With CCSD(T)//ωB97X-D3(BJ), we obtain for the gas-phase dissociative electron attachment e⁻ + BH2(NHMe) → BH2 + NHMe⁻ (remark: not checked against measurements) a thermochemical threshold at 0 K of 5.42 eV.
Calculations on the dissociative attachment process e + MoOF4 → F⁻ + MoOF3 in the gas phase with CCSD(T)//ωB97X-D3(BJ) (remark: not checked against measurements; some of this molecule's thresholds have a large triples correction) yield a thermochemical threshold at 0 K of 1.06 eV.
Calculations on the dissociative attachment process e + ScH2(OH) → H⁻ + ScH(OH) in the gas phase with ωB97M-V//ωB97X-D3(BJ) (remark: not checked against measurements) yield a thermochemical threshold at 0 K of 2.33 eV.
With B2GP-PLYP-D3(BJ)//ωB97X-D3(BJ), we obtain for the dissociative (e,2e) ionization of gas-phase SiCl2(PH3) to PH3⁺ and neutral SiCl2 (remark: not checked against measurements) a thermochemical threshold at 0 K of 10.06 eV.
With ωB97M-V//ωB97X-D3(BJ), we obtain for the gas-phase ion-pair formation e⁻ + GeCl4(NMe3) → GeCl3(NMe3)⁺ + Cl⁻ + e⁻ (remark: not checked against measurements) a thermochemical threshold at 0 K of 5.54 eV.
Calculations on the gas-phase dissociative ionization e⁻ + SF5Cl → SF5⁺ + Cl + 2 e⁻ with ωB97M-V//ωB97X-D3(BJ) (remark: not checked against measurements) yield a thermochemical threshold at 0 K of 12.11 eV.
Calculations on the gas-phase dissociative electron attachment e⁻ + Zn(CH2SiMe3)Cl → Zn(CH2SiMe3)⁻ + Cl with ωB97M-V//ωB97X-D3(BJ) (remark: not checked against measurements) yield a thermochemical threshold at 0 K of 3.59 eV.
Calculations on the TiCl2Br⁺ + Cl + 2e⁻ channel in electron ionization of gaseous TiCl3Br with CCSD(T)//ωB97X-D3(BJ) (remark: not checked against measurements; some of this molecule's thresholds have a large triples correction) yield a thermochemical threshold at 0 K of 12.71 eV.
With B2GP-PLYP-D3(BJ)//ωB97X-D3(BJ), we obtain for gas-phase dissociative attachment (e + NiCl2(PH3) → PH3 + NiCl2⁻) (remark: not checked against measurements) a thermochemical threshold at 0 K of -2.58 eV.
Calculations on the gas-phase dissociative ionization e⁻ + BCl2(OEt) → BCl(OEt) + Cl⁺ + 2 e⁻ with B2GP-PLYP-D3(BJ)//ωB97X-D3(BJ) (remark: not checked against measurements) yield a thermochemical threshold at 0 K of 17.96 eV.
With r2SCAN-D4//ωB97X-D3(BJ), we obtain for the MoF5⁺ + H + 2e⁻ channel in electron ionization of gaseous MoHF5 (remark: not checked against measurements) a thermochemical threshold at 0 K of 11.07 eV.
Calculations on the gas-phase dissociative ionization e⁻ + RuHCl → RuCl + H⁺ + 2 e⁻ with r2SCAN-D4//ωB97X-D3(BJ) (remark: not checked against measurements; a ground state's spin is unsure) yield a thermochemical threshold at 0 K of 16.18 eV.
Calculations on the reaction Rh(NH3)(g) + e⁻ → Rh⁻(g) + NH3(g) with B2GP-PLYP-D3(BJ)//ωB97X-D3(BJ) (remark: not checked against measurements; an atom's spin-orbit lowering may be too small) yield a thermochemical threshold at 0 K of -0.09 eV.
With ωB97M-V//ωB97X-D3(BJ), we obtain for the gas-phase dissociative ionization e⁻ + ZnMe(SMe) → Zn(SMe) + CH3⁺ + 2 e⁻ (remark: not checked against measurements) a thermochemical threshold at 0 K of 12.87 eV.
With ωB97M-V//ωB97X-D3(BJ), we obtain for F⁻ formation from gaseous InHFCl by electron-induced ion-pair dissociation, leaving InHCl⁺ (remark: not checked against measurements) a thermochemical threshold at 0 K of 8.82 eV.
Calculations on the gas-phase ion-pair formation e⁻ + GaMe2(OAc) → GaMe(OAc)⁺ + CH3⁻ + e⁻ with B2GP-PLYP-D3(BJ)//ωB97X-D3(BJ) (remark: not checked against measurements) yield a thermochemical threshold at 0 K of 9.65 eV.
Calculations on dissociative electron ionization of gaseous GeH3 to a weakly bound GeH2⁺ complex plus H and 2e⁻ with ωB97M-V//ωB97X-D3(BJ) (remark: not checked against measurements) yield a thermochemical threshold at 0 K of 11.10 eV.
Calculations on the Zr(OH)2⁺ + O + 2e⁻ channel in electron ionization of gaseous ZrO(OH)2 with r2SCAN-D4//ωB97X-D3(BJ) (remark: not checked against measurements) yield a thermochemical threshold at 0 K of 13.60 eV.
With CCSD(T)//ωB97X-D3(BJ), we obtain for the gas-phase dissociative electron attachment e⁻ + SiF3(OMe) → SiF2(OMe)⁻ + F (remark: not checked against measurements) a thermochemical threshold at 0 K of 5.06 eV.
Calculations on the reaction Zn(NH2)(g) + e⁻ → Zn(g) + NH2⁺(g) + 2e⁻ with r2SCAN-D4//ωB97X-D3(BJ) (remark: not checked against measurements) yield a thermochemical threshold at 0 K of 12.21 eV.
With ωB97M-V//ωB97X-D3(BJ), we obtain for the gas-phase dissociative electron attachment e⁻ + InMe2(dmae) → InMe(dmae)⁻ + CH3 (dmae: 2-dimethylaminoethoxo) (remark: not checked against measurements) a thermochemical threshold at 0 K of 1.49 eV.
Calculations on the Ga⁺ + F + 2e⁻ channel of gas-phase GaF electron ionization with ωB97M-V//ωB97X-D3(BJ) (remark: not checked against measurements) yield a thermochemical threshold at 0 K of 11.88 eV.
Calculations on the gas-phase ion-pair formation e⁻ + SnMe(OMe)2 → Sn(OMe)2⁺ (rearranged) + CH3⁻ + e⁻ with B2GP-PLYP-D3(BJ)//ωB97X-D3(BJ) (remark: not checked against measurements) yield a thermochemical threshold at 0 K of 9.05 eV.
With CCSD(T)//ωB97X-D3(BJ), we obtain for the dissociative attachment process e + SeF3 → F⁻ + SeF2 in the gas phase (remark: not checked against measurements) a thermochemical threshold at 0 K of -0.75 eV.
Calculations on Cl⁻ formation from gaseous HfHCl by electron-induced ion-pair dissociation, leaving HfH⁺ with ωB97M-V//ωB97X-D3(BJ) (remark: not checked against measurements; spin-contaminated) yield a thermochemical threshold at 0 K of 8.38 eV.
Calculations on the gas-phase ion-pair formation e⁻ + MoF4Cl2 → MoF4Cl⁺ + Cl⁻ + e⁻ with r2SCAN-D4//ωB97X-D3(BJ) (remark: not checked against measurements) yield a thermochemical threshold at 0 K of 8.10 eV.
Calculations on the gas-phase dissociative electron attachment e⁻ + SiCl2(NMe2)2 → SiCl2(NMe2)⁻ + NMe2 with ωB97M-V//ωB97X-D3(BJ) (remark: not checked against measurements) yield a thermochemical threshold at 0 K of 1.85 eV.
With B2GP-PLYP-D3(BJ)//ωB97X-D3(BJ), we obtain for the gas-phase dissociative ionization e⁻ + SiMe(OH)3 → Si(OH)3 + CH3⁺ + 2 e⁻ (remark: not checked against measurements) a thermochemical threshold at 0 K of 13.83 eV.
Calculations on the electron-impact fragmentation of SiH2(NCO) gas into the positive ion SiH2⁺ and the negative ion NCO⁻ with B2GP-PLYP-D3(BJ)//ωB97X-D3(BJ) (remark: not checked against measurements) yield a thermochemical threshold at 0 K of 9.49 eV.
With PBE0-D3(BJ)//ωB97X-D3(BJ), we obtain for the gas-phase dissociative ionization e⁻ + 1-C4F8 → CF3CFCFCF2⁺ + F + 2 e⁻ (parent molecule: octafluoro-1-butene) a thermochemical threshold at 0 K of 12.72 eV.
Calculations on BCl(NCO)⁻ formation by electron attachment to gas-phase BCl2(NCO) with loss of a neutral chlorine atom with B2GP-PLYP-D3(BJ)//ωB97X-D3(BJ) (remark: not checked against measurements) yield a thermochemical threshold at 0 K of 3.82 eV.
With CCSD(T)//ωB97X-D3(BJ), we obtain for dissociative electron attachment to gas-phase Nb(SH)4 yielding rearranged Nb(SH)3⁻ and SH (remark: not checked against measurements) a thermochemical threshold at 0 K of 0.17 eV.